Task: estimate the r2SCAN meta-GGA result for Mo2Rh9Ir [P-1].
Answer: mean Bader atomic volume of molybdenum 12.4 Å^3, mean Bader atomic volume of rhodium 14.2 Å^3 and mean Bader atomic volume of iridium 15.7 Å^3